Crystal & Symmetry & System & Functional & Cadmium vacancy energy E$_{vac}$ with the random-phase approximation (RPA) correction [eV] \\
\hline
chalcopyrite cadmium tin phosphide & I-42d, #122 & Vac$_{Cd}$[0] & r2SCAN with the RPA's correction & 3.15 \\